Simulation summary

PBEsol predicts that CdHgS2 (space group P-4m2) has a mass per unit volume of 6.224 g/cc, an average nearest-neighbor distance ⟨dNN⟩ of 2.532 Å, a mean interatomic distance between mercury and its 4 nearest neighbouring atoms of 2.548 Å and a mean interatomic distance between cadmium and its 4 nearest neighbouring atoms of 2.527 Å.

PBE predicts that the (111) surface of K (space group Im-3m) (9.0 Å film) (remark: doubtful: it includes the strain energy of another functional's geometry) has a specific surface energy of 0.13 J/m2. As measured, K (Im-3m) has a mean surface energy of 0.12 J/m².

PET-MAD-S 1.6 (machine-learned potential) predicts that the rock-salt AlN(110) surface (12.9 Å film) has a specific surface energy of 3.42 J/m2.

PBEsol predicts that the rhombohedral Ga(0001) surface (space group R-3m, No. 166) (12.3 Å film) has a WF of 4.49 eV. Experiment gives Ga (Cmce) a work function of 4.32 eV (polycrystal, photoelectric effect).

PBEsol predicts that a Ga dopant on an Al site (Ga_Al) in monoclinic ordered Sc₀.₅Al₀.₅N (space group C2/m, No. 12) (under +1% of biaxial strain in the (001) plane ({311} on the underlying cubic axes), 1 in 8) has a lattice parameter along the a axis of 10.13 Å, a lattice parameter b of 3.055 Å, a unit cell dimension c of 5.253 Å, a mean dopant–neighbour distance over the 6 closest atoms of 2.170 Å and a lattice volume change on a per-atom basis of 0.326 %.

HSE06@PBE predicts that a freestanding sheet of ZrNCl has an ionization potential of 7.10 eV.

PBE predicts that the C-type Lu₂Si₂O₇(110) surface (15.8 Å film) has an ionization potential of 6.63 eV.

PBE gives Te substituting for S in a sheet of InS (1 in 18) (remark: doubtful) an electron affinity (EA) of 4.57 eV.

PBE+D4 gives trigonal ordered In₀.₅Al₀.₅N (space group P3m1, No. 156) (remark: doubtful: it includes the strain energy of another functional's geometry) a ΔHf of -0.67 eV/atom.

SevenNet-l3i5+D3(BJ) (machine-learned potential) gives the rhombohedral GaInS₃(11-20) surface (space group R3c, No. 161) (12.7 Å film) a specific surface energy of 0.30 J/m2.

SevenNet-0 (machine-learned potential) predicts that trigonal Zn₂MgTe₃ (space group P3m1, No. 156) has a ΔHf of -0.63 eV/atom.

r2SCAN+SOC predicts that the (110) surface of Na2CdPb (space group F-43m) (8.0 Å film) (remark: doubtful: it includes the strain energy of another functional's geometry) has a specific surface energy of 0.42 J/m2.

PBEsol predicts that a neutral Zn-on-Mg antisite defect (Zn_Mg) in trigonal ordered Mg₀.₅Zn₀.₅O (space group P3m1, No. 156) (36-atom cell) has a mean outward NN displacement Δr around the defect of 0.010 Å and a maximum displacement of a host atom from its unrelaxed position of 0.024 Å.

PET-OMat-S (machine-learned potential) predicts that the trigonal AlGa₂As₃(11-20) surface (space group P3m1, No. 156) (6.0 Å film) has a specific surface energy of 0.64 J/m2.

vdW-DF-cx gives a Bi dopant on a Mg site (Bi_Mg) in cubic ordered Mg₂Si₀.₂₅Ge₀.₇₅ (space group Pm-3m, No. 221) (1 in 16) a calculated HOMO-LUMO energy gap ΔEHL of 0.000 eV.

MEAM (force field) gives hexagonal Co₇Fe (space group P-6m2, No. 187) a bulk elastic modulus of 205 GPa.

AM05 predicts that the orthorhombic ordered NiGe₀.₅Si₀.₅(100) surface (space group Pmn2₁, No. 31) (5.1 Å film) has a near-Fermi-level density of states (DOS, window half-width ≈ 0.2 eV) of 0.533 states/eV per atom.

PET-OMat-S+D3(BJ) (machine-learned potential) gives rhombohedral InGaAsBi (space group R3m, No. 160) an atomic volume of 30.3 Å^3/atom.

PBE gives the tetragonal AlNiRuTa(110) surface (space group P4mm, No. 99) (6.4 Å film) an average nearest-neighbor distance ⟨dNN⟩ of 2.555 Å, a slab thickness d between the centres of the outermost atoms of 4.470 Å and a minimum interatomic distance of 2.461 Å.

PET-OMat-S (machine-learned potential) predicts that a Pb dopant on a Na site (Pb_Na) in cubic ordered Na₀.₅Li₀.₅BaH₃ (space group Fm-3m, No. 225) (1 in 4) has a substitution energy E_sub of 2.75 eV.

HSEsol predicts that SnSi5Ge6 (space group Pm) has a calculated largest gap near EF of 0.831 eV and a calculated HOMO-LUMO energy gap ΔEHL of 0.831 eV.

PET-MAD-S 1.6 (machine-learned potential) predicts that the orthorhombic ordered W₀.₅Mo₀.₅(010) surface (space group Cmmm, No. 65) (18.0 Å film) has a specific surface energy of 3.24 J/m2.

SevenNet-l3i5 (machine-learned potential) predicts that a neutral O vacancy (next to 3 Cd and 3 Mg) in MgCd2O3 (space group P-3m1) (24-atom cell, from the pure elements) has an E_f of 3.72 eV.

PBE gives the trigonal Ti₂CN(11-20) surface (space group P-3m1, No. 164) (9.0 Å film) an average nearest-neighbor distance ⟨dNN⟩ of 2.054 Å, a slab thickness d between the centres of the outermost atoms of 7.380 Å and a minimum interatomic distance of 1.938 Å.